First-principles data

PBEsol gives a neutral Si vacancy (site 1 of 2) in SnSi3O8 in Immm (36-atom cell, from the pure elements) a ΔEf of 13.76 eV. PBEsol predicts that a neutral niobium vacancy (VNb) in HfNbC₂ in R-3m (pure-element reservoirs, 28-atom supercell) has a ΔEf of 6.86 eV. PET-OMat-S (machine-learned potential) predicts that a neutral H interstitial in GaB2As3 in P3m1 (24-atom cell, from the pure elements) has a ΔEf of 1.27 eV. PBE gives a neutral Li interstitial in TiPtSi in F-43m (24-atom cell, from the pure elements) a ΔEf of 0.29 eV. PBE+D3(BJ) gives neutral antisite antimony on the gallium sublattice (SbGa) (site 5 of 5) in InGa₅As₅Sb in P3m1 (pure-element reservoirs, 36-atom supercell) (remark: doubtful: it includes the strain energy of another functional's geometry) a ΔEf of 2.19 eV. RPBE+D3 predicts that a neutral N vacancy (site 8 of 8) in GeSi5N8 in Pm (28-atom cell, from the pure elements) (remark: doubtful: it includes the strain energy of another functional's geometry) has a ΔEf of 3.03 eV. PBEsol gives a neutral Ge vacancy in PdNiGeSi in P21/m (32-atom cell, from the pure elements) a ΔEf of 1.69 eV. PBE predicts that a neutral germanium vacancy (VGe) in ordered CdSn₀.₅Ge₀.₅O₃ in R3 (pure-element reservoirs, 40-atom supercell) has a ΔEf of 10.32 eV. MS2 predicts that neutral antisite carbon on the silicon sublattice (CSi) in 2H-carborundum in P6₃mc (C-rich limit, 36-atom supercell) (remark: doubtful: it includes the strain energy of another functional's geometry) has a ΔEf of 3.11 eV. PBEsol predicts that a neutral sulfur vacancy (VS) (3-fold site) in a sheet of nickel thiogallate (pure-element reservoirs, 28-atom supercell) (remark: doubtful) has a ΔEf of 2.25 eV. LDA gives neutral interstitial hydrogen (Hᵢ) in Hf₂CS in R-3m (pure-element reservoirs, 28-atom supercell) (remark: doubtful: it includes the strain energy of another functional's geometry) a ΔEf of 0.55 eV. rev-vdW-DF2 predicts that neutral interstitial carbon (Cᵢ) in BaRh₂ in Fd-3m (Ba-rich limit, 24-atom supercell) (remark: doubtful: it includes the strain energy of another functional's geometry) has a ΔEf of -1.02 eV. r2SCAN gives a neutral ruthenium vacancy (VRu) in WRu in P-6m2 (Ru-rich limit, 36-atom supercell) a ΔEf of 3.02 eV. r2SCAN predicts that neutral antisite hafnium on the zirconium sublattice (HfZr) in a sheet of ordered Hf₀.₅Zr₀.₅Se₂ (pure-element reservoirs, 24-atom supercell) has a ΔEf of 0.04 eV. revPBE gives a neutral oxygen vacancy (VO) (next to 2 Li, 1 Ni and 1 W) in Li₂NiW₂O₈ in P-1 (pure-element reservoirs, 26-atom supercell) (remark: doubtful: it includes the strain energy of another functional's geometry) a ΔEf of 4.53 eV. PBE gives neutral antisite aluminum on the ruthenium sublattice (AlRu) in RuAl₂ in I4/mmm (-0.5% biaxial (001) strain, 27-atom supercell, Ru-rich conditions) (remark: doubtful: it includes the strain energy of another functional's geometry) a ΔEf of 3.71 eV.